First-principles data

crystal; space group; case; theory; remark; theoretical band gap [eV]; experiment
ordered Ga0.8Al0.2As(100); I-4; slab thickness = 9.1 Å; GGA-PBEsol; -; 0.86; Ga0.8Al0.2As (alloy, F-43m): band gap 1.7 eV (film, host layers of quantum well solar cell)
MoWSSe3; Cm; -; HSE06@PBE; -; 1.35; -
CrMo2(110); I4/mmm; slab thickness = 8.7 Å; rVV10; doubtful; 0.00; -
ThTi2O6; C2/m; (010) surface, 3.8 Å film; GGA-PBEsol; -; 3.34; -